Computed values

crystal; symmetry; system; theory; magnetic moment of V in the lowest-energy state [μ_B]
Ti3SiC2; P63/mmc; V migration by the interstitial mechanism; RPBE on r2SCAN geometries; 0